CaF2 (Fm-3m) (+6.75% shear strain between [001] and [110]) was studied in revPBE, where its CBM effective mass equals 0.56 m_0. Within vdW-DF-cx, ordered CdHf₀.₅Zr₀.₅O₃ (I4/m) is found to have a CBM effective mass of 0.27 m_0.